First-principles data

| Compound | Space group | Case | experimental value | Theory | Remark | Result |
|---|---|---|---|---|---|---|
| NiCo₂Fe₄Mn₃ | Pmmm | (110) face, t_film = 4.0 Å | - | PBEsol | doubtful | electron work function 4.7 eV |
| ZnTe | P6₄22 | (112̄0) face, t_film = 9.2 Å | ZnTe (F-43m): ionisation energy = 5.79 eV | HISS | - | VBM depth below vacuum 5.4 eV |
| Cu₄RhMg₅ | P4/mmm | - | - | r2SCAN | - | cell length a 3.120 Å; lattice parameter c 15.53 Å |
| Bi₂SrBaLi₂ | P3̄m1 | - | - | r2SCAN | - | reciprocal of the direction-averaged inverse hole effective mass 0.168 m0 |
| In₄Zn₃AgBa₂ | P4̄m2 | neutral In on the Zn site (In_Zn) (5-fold site), 30-atom host supercell | - | r2SCAN | - | mean outward displacement of first-shell atoms from the defect site 0.143 Å; displacement d_max of the most displaced host atom 0.327 Å |
| TiMg₄SiO₈ | C2/m | Al at the Si position (Al_Si), substitution level 1/4 | - | DD-PBE0 | doubtful: the run may have ended in a false, metastable or unconverged electronic or spin state | theoretical largest gap near EF 4.559 eV; theoretical E_LUMO − E_HOMO 0.000 eV; largest local spin magnetic moment μ_spin 0.198 μB |
| Pd₂Nb₃ | I4/mmm | - | - | r2SCAN | - | density of states within about 0.4 eV of the Fermi energy 0.714 states/eV per atom |
| Te2As2S | R-3m | - | - | LDA | - | lowest q = 0 optical phonon frequency ν_opt (minus sign if imaginary) 54.52 1/cm |
| Ga₄BiTi₇N₄ | P6̄m2 | middle pair | - | HSE12s | doubtful: it includes the strain energy of another functional's geometry | pair interaction energy (negative = attractive) -0.387 eV |
| cubic Laves phase Cr₂Zr | - | - | - | WC | - | density of states within about 0.4 eV of the Fermi energy 0.883 states/eV per atom |
| Ru₂Ti₃ | P4/mmm | - | - | PBEsol | - | volume 15 A^3/atom |
| Ir₃HfSc₂ | P4/mmm | (110) face, t_film = 4.4 Å | - | vdW-DF-cx | - | electron work function 3.5 eV |